Within DFT (r2SCAN), V_Mg^0 (12-fold site) in Mg2Ca [#194] (36-atom simulation cell) is found to have a density of states within about 0.4 eV of the Fermi level of 0.609 states/eV per atom.

A (100) slab of Ti5WC6 [#12] (film thickness 19.2 Å) was studied in SevenNet-0 (machine-learned potential), where its surface energy equals 1.9 J/m2.